ruthenium (Ru) (Fm3̄m, cubic) was studied in DFT (PBE), where its elastic stiffness coefficient c44 equals 241.3 GPa, its VRH Poisson's ratio equals 0.251, its speed of sound (longitudinal, polycrystalline) equals 6.736 km/s, its isotropic aggregate VS equals 3.886 km/s and its Debye temperature from elastic constants equals 535.0 K. Experiment gives Ru (hcp, P63/mmc) a Poisson's ratio of 0.25 (298 K, annealed), a longitudinal speed of sound of 6530 m/s (293 K) and a transverse speed of sound of 3740 m/s. Experiment gives Ru (hexagonal, P63/mmc) a Debye temperature of 600 K.
scandium tantalate (ScTaO₄) (Pc, monoclinic) (at 6 GPa) was studied in DFT (PBEsol), where its volume per atom equals 10.4 Å3/atom.